[HSE12s] Ti3Ta4NbC4 (P3m1), Hf substituting for Nb, 1 in 4: electronic density of states near the Fermi level (within about 0.4 eV) = 0.484 states/eV per atom
[MS-PBEl] Hf4Co7Ge6 (Im-3m, cubic), Ni dopant on a Co site (NiCo) (6-fold site), with 7.14% nickel: electronic density of states near the Fermi level (within about 0.4 eV) = 0.535 states/eV per atom
[DFT (r2SCAN)] CuAu-ordered CuInS2 (P-4m2), Fe substituting for Cu, 1 in 8: a-axis length = 3.937 Å, cell parameter along the c axis = 5.503 Å, avg. dopant–NN distance (4 neighbors) = 2.323 Å, change in cell volume per atom = 0.510 %
[DFT (PBEsol)] SrPb3 (Pm-3m, cubic): electronic density of states near the Fermi level (within about 0.4 eV) = 0.431 states/eV per atom, shear modulus (VRH average) = 23.66 GPa, Young's modulus (Voigt–Reuss–Hill average) = 59.68 GPa, C11 = 66.58 GPa, C12 = 29.23 GPa, C44 = 27.71 GPa
[DFT (PBEsol)] Ga6SbAs5 (P31m) (remark: without LO-TO splitting): maximum zone-center phonon frequency (no LO-TO splitting) = 272 cm⁻¹
[PET-MAD-S 1.6+D3(BJ) (machine-learned potential)] ZnTeMoO6 (P2_12_12, orthorhombic), sheet, layer count 1: cleaving energy = 0.56 J/m2
[hybrid DFT (HSE06)] Ti2NbGe2 (P4/mbm), (100) surface, 13.6 Å film (remark: doubtful: it includes the strain energy of another functional's geometry): surface energy σ = 2.55 J/m2
[DFT (PBEsol)] FeCo2Ga (Fm-3m), Rh substituting for Fe, 1 in 8: electronic density of states near the Fermi level (within about 0.4 eV) = 0.556 states/eV per atom, spin polarization near the Fermi level = -11.87 %, net spin magnetisation per cell = 37.18 μ_B, highest spin moment of any atom = 2.742 μ_B
[hybrid DFT (HSE06)] LaRh2Zn5 (Immm), (010) surface, 7.5 Å film: work function Φ = 3.84 eV
[hybrid DFT (HSE06)] PdSbF6 (Fm-3m), (001) surface, 8.3 Å film: work function Φ = 6.60 eV
[DFT-LDA] CaPtSi (P2_13, cubic), Ga dopant on a Si site (GaSi), on 1 of 16 sublattice sites (remark: doubtful: it includes the strain energy of another functional's geometry): energy of substitution = 0.63 eV
[DFT (r2SCAN)] calcium hexafluorotitanate (010) surface (C2/m, monoclinic), slab thickness = 11.6 Å: surface energy σ = 0.55 J/m2
[hybrid DFT (HSE06)] CaF2 (Fm-3m): calculated largest Eg near the Fermi energy = 9.444 eV, calculated occupied-unoccupied gap = 9.444 eV [expt.: band gap 11.8 eV (indirect)]
[OFR2] ordered Al0.5Ga0.5 (Amm2, orthorhombic), Cd dopant on an Al site (CdAl) (next to 8 Al and 2 Ga), on 1 of 15 sublattice sites: electronic density of states near the Fermi level (within about 0.4 eV) = 0.369 states/eV per atom
[PBEsol+DMFT] lithium cuprate (C2/m, monoclinic), Se dopant on an O site (SeO), on 1 of 12 sublattice sites: maximum dynamically screened moment of a d shell in the paramagnetic state = 0.856 μ_B, maximum instantaneous local moment of a d shell = 0.950 μ_B
[DFT-LDA] ordered GaAs0.125Sb0.875 (Amm2, orthorhombic), neutral native Ga interstitial (Ga_i), 32-site supercell, all Δμ = 0 relative to the elemental phases (remark: doubtful: it includes the strain energy of another functional's geometry): energy of formation = 1.36 eV
[MACE-MPA-0 (machine-learned potential)] Cd3HgO4 (Pmn21), (110) surface, 9.6 Å film: surface energy σ = 0.54 J/m2
[r²SCAN+SOC] WMoIrAg (Pmma), (100) surface, 8.9 Å film: work function Φ = 4.91 eV
[hybrid DFT (HSE06)] SrPt3 (R-3m, rhombohedral), neutral missing Pt atom (VPt) (site 2 of 3), 36 atoms per supercell: electronic density of states near the Fermi level (within about 0.4 eV) = 0.425 states/eV per atom
[DFT (r2SCAN)] InAl5As6 (Pm): mean atomic volume = 23.7 Å³/atom
[HISS] InB2P2As (11-20) surface (P3m1, trigonal), slab thickness = 5.2 Å (remark: doubtful: this k-mesh is coarse for a metal): ionization potential (IP) = 4.94 eV
[r²SCAN+rVV10] rock-salt indium arsenide (Fm-3m, cubic), Mo dopant on an In site (MoIn), on 1 of 16 sublattice sites (remark: doubtful): energy of substitution = 0.85 eV
[hybrid DFT (HSE06)] MnAuAg (110) surface (I4mm, tetragonal), slab thickness = 11.7 Å: net spin moment = 1.51 Bohr magnetons per atom
[DFT (PBEsol)] Sr3AsBi (100) surface (Pmmn, orthorhombic), slab thickness = 4.8 Å: calculated band gap = 0.00 eV
[hybrid DFT (HSE06)] ZrCuAl (11-20) surface (P-6m2, hexagonal), slab thickness = 6.3 Å: electronic density of states near the Fermi level (within about 0.4 eV) = 0.606 states/eV per atom
[DFT (r2SCAN)] y-yttrium disilicate, Sc dopant on an Y site (ScY), on 1 of 8 sublattice sites (remark: doubtful: the cell isn't fully relaxed): energy of substitution = 0.88 eV
[TM] ThNiPb (110) surface (F-43m, cubic), slab thickness = 13.9 Å (remark: doubtful: it includes the strain energy of another functional's geometry): surface energy σ = 1.56 J/m2
[DD-r²SCANH] melilite-type Sr2CoGe2O7, Ga dopant on a Co site (GaCo), on 1 of 4 sublattice sites (remark: doubtful: the moment doesn't fit the electron count, so bands are partly filled on this k-mesh): calculated largest Eg near the Fermi energy = 3.491 eV, calculated occupied-unoccupied gap = 0.000 eV, net spin magnetisation per cell = 8.25 μ_B, highest spin moment of any atom = 2.633 μ_B
[hybrid DFT (HSE06)] VW (100) surface (Cmmm, orthorhombic), slab thickness = 4.6 Å (remark: doubtful: it includes the strain energy of another functional's geometry): surface energy σ = 3.97 J/m2
[DFT (r2SCAN)] Y6Zn3SiGe2 (C2/m, monoclinic): average distance between Si and its 8 nearest neighbours = 3.063 Å, average distance between Ge and its 8 nearest neighbours = 3.074 Å
[PBEsol+DMFT] Fe2B (I4/mcm): maximum dynamically screened moment of a d shell in the paramagnetic state = 0.856 μ_B, maximum instantaneous local moment of a d shell = 1.929 μ_B
[DFT-LDA] KAuCl2 (C2/m, monoclinic): average electron effective mass = 0.63 m₀